| crystal | symmetry | system | method | remark | residual resistivity ρ0 [micro-ohm cm] | ratio of residual resistivity ρ0 to defect content [μΩ cm per % of sites] |
|---|---|---|---|---|---|---|
| orthorhombic dinickel silicide | Pnma, #62 | random distribution of nickel vacancies, 12.0 per 100 lattice sites, or 18% of the Ni sites, atoms at rest, averaged over directions | PBEsol + Kubo-Greenwood | not checked against measurements | 79.0 | 6.6 |